Computed values

CH3 adsorbed on Al-terminated θ-CuAl2(001) precovered with 1.1 iPr-amd per nm², 1.83 nm² cell, iPr-amd: N,N'-diisopropylacetamidinate by optB88-vdW//rev-vdW-DF2 (remark: the same calculation in rev-vdW-DF2 missed its lab check on clean surfaces; the clean surface's cell may differ in width) → adsorption energy difference from the bare surface (positive if weaker) -0.08 eV
gaseous VCl3(OSiMe3)⁺, cation of: trichloro(trimethylsiloxo)vanadium by ωB97M-V//ωB97X-D3(BJ) → ground state multiplicity M 1
OsAl (Pm-3m), Mo on Os's site, rich limits set by the pure elements or spontaneous vacancies, ignoring other compounds by RPBE on r²SCAN geometries (remark: not checked against measurements) → solution energy of Mo under Os-rich conditions, relative to bulk Mo 0.76 eV, solution energy of Mo under Al-rich conditions, relative to bulk Mo 0.04 eV
2-atom Mg cluster on the Ir(111) surface, lowest-energy structure found, unreacted with the surface by GGA-PBEsol (remark: the same calculation in r2SCAN+rVV10 missed its lab check) → Eb = [n E_adatom/slab − E_cluster/slab − (n − 1) E_slab]/n -0.10 eV, E_(N−1) + E1 − EN (adsorbed clusters and isolated adatom) -0.21 eV, formation energy per metal atom (reference: bulk metal) -1.00 eV, per-atom atomisation energy of the adsorbed cluster into gas-phase atoms, leaving the clean slab 2.71 eV
V_O near the a-HfO2/a-In2O3 interface, with the Fermi level at the a-In2O3 VBM and O2 molecules as reference state, 1.0 Å into a-HfO2 from interface 1, bonds to 3 hafnium and 1 indium by HSE (remark: one site in one model; not converged with the cell's size; not checked against measurements) → E_f (q = +1) 2.01 eV
one Au atom adsorbed on the Al(111) slab with an applied equibiaxial tensile strain of 1.5% by transition-state theory on r²SCAN+rVV10 (remark: not checked against measurements; the prefactor is assumed, and may be tenfold off) → exchange rate per path with a surface atom at 25 °C 1200 s⁻¹, exchange rate per path with a surface atom at 100 °C 80000 s⁻¹, exchange rate per path with a surface atom at 250 °C 9.7e+06 s⁻¹, exchange rate per path with a surface atom at 400 °C 1.4e+08 s⁻¹
1T-HfSe2 monolayer, free-standing, with one top-side Se point vacancy and one V atom, transition state for permeation through the layer by r²SCAN+rVV10 → signed height from the midplane of the layer, positive above 0.07 angstrom, Bader charge of V 0.88 e, minimum V–Se distance 2.48 angstrom, minimum V–Hf distance 2.69 angstrom, sheet distortion energy (E_dist) 2.40 eV
SiC (P63mc), In on Si's site at the threading edge (a-type) dislocation, 4H polytype, Burgers vector 1/3⟨11-20⟩, line along [0001], glide plane (1-100), lowest core structure found, one defect per 10.1 Å of line by r²SCAN → shortest bond length of In at the dislocation core in the -1 charge state 2.18 angstrom, Loewdin partial charge of the indium atom at the dislocation core, for overall defect charge -1 0.56 e, lowest-energy site to core center distance (q = -1) 0.8 angstrom, excess Voronoi cell volume in the defect-free core at its preferred segregation site (charge state -1) 36.3 %
ligand loss from Al(N(CH3)2)2F* to give Al(N(CH3)2)F* and N(CH3)2* on aluminum/ruthenium-terminated RuAl(110) by harmonic transition-state theory on optB88-vdW//rev-vdW-DF2 (remark: the same calculation in rev-vdW-DF2 missed its lab check on barriers) → log10(k1/s⁻¹), forward step, T = 200 °C 6.6, log10(k1/s⁻¹), forward step, T = 300 °C 7.7, log10(k1/s⁻¹), forward step, T = 400 °C 8.4, base-10 logarithm of the per-site reverse rate constant in s⁻¹ at 300 °C and unit coverages 10.3, common logarithm of the reaction probability per molecule striking the surface from the gas at 300 °C 0.0
nitrided SiO2 on the (0001) and (000-1) faces of 4H-SiC, O atom (bonded to 1 H at 1.02 Å and 1 Si at 1.58 Å with an angle of 109°; bonded to the added H; 1.3 Å into the amorphous SiO2 from the interface at the C face (000-1) of 4H-SiC) at interstitial H (charge -1; 0.5 Å into the amorphous SiO2 from the interface at the C face (000-1) of 4H-SiC) in a stack by HSE06 ΔSCF (remark: atoms' shifts narrowly missed their lab check; one small model of the interface; its carriers may lie in a trap of the stack's own; the H stays a proton, with its electrons on the stack's own atoms) → O 1s binding energy shift with respect to the same atom without the defect -2.07 eV
SiF3(ads) → SiF2(ads) + F(ads) on the Pt(111) surface by optB88-vdW//rev-vdW-DF2 (remark: the same calculation in rev-vdW-DF2 missed its lab check) → activation energy from the adsorbed reactant 1.80 eV
ScN (Fm-3m), under uniaxial tension along [100], all other stress components relaxed by RPBE (remark: past the first instability in r2SCAN) → true stress in tension at 20% strain 19.3 GPa, true stress in tension at 22.5% strain 19.0 GPa, true stress in tension at 25% strain 18.5 GPa
amorphous InGaZnO4 of low density (5.53 g/cm³), O atom (bonded to 3 In; 2.94 Å from the defect) at an O vacancy with one H 3.2 Å away (charge -1; as H on metal; the missing O was bonded to 3 In and 1 Ga; the metals nearest to the vacant site are Zn at 1.4 Å, In at 1.8 Å, In at 2.3 Å, Ga at 3.0 Å and Ga at 3.5 Å) by r²SCAN (remark: not checked against measurements; a learned potential made the glass; metals trap two of the electrons, and in HSE06 such forms are almost never as stable as charge +1; includes a lasting rearrangement of the glass; without the cell's charged background, about 0.2 eV higher per unit of positive charge; with the core hole its sign may differ) → initial-state O 1s core-level binding energy shift relative to the O average in the defect-free film -0.53 eV, defect-induced initial-state shift in the O 1s binding energy of the same atom -0.13 eV
gas-phase dissociative ionization e⁻ + Pd(OH)(hfac) → Pd(hfac)⁺ + OH + 2 e⁻, hfac: hexafluoroacetylacetonato by B2GP-PLYP-D3(BJ)//ωB97X-D3(BJ) (remark: not checked against measurements) → thermodynamic threshold (T = 0 K) 11.13 eV
OH adsorbed on Co(0001), with a full layer of H in fcc hollows, coverage 1.19 per nm², intact by r²SCAN+rVV10 (remark: not checked against measurements; at best metastable, as a reacted form is lower in r2SCAN+rVV10; a bond of the surface opens) → ΔE_ads (negative means binding) -2.18 eV
polar orthorhombic (Pca21) HfO2 with Ba on 3.12% of the cation sites and Ta on 6.25% of the cation sites, stress-free, one quasi-random Hf29Ta2BaO64 cell by r²SCAN (remark: not checked against measurements) → mean optical dielectric constant 4.76